Computed values

formula, theory, volume [A^3/atom]
η-carbide-type Zr3Zn3O, r²SCAN, 16